First-principles data

Compound & System & Theory & Remark & Isotropic ⁵³Cr hyperfine coupling a [MHz] & Axial ⁵³Cr hyperfine coupling b (A∥ = a + 2b) [MHz] \\
\hline
baddeleyite (zirconium(IV) oxide) & Cr replacing Zr (Cr$_{\mathrm{Zr}}$), charge +1, spin 1/2, about C1 symmetry, nucleus: Cr with 6 O at 1.62 to 2.28 Å, part of the defect and with the most spin & DD-PBE0 on HSE06 geometries & transition-metal guests' couplings missed their lab check; the orbital term is left out, and may be large & 27.0 & 27.3 \\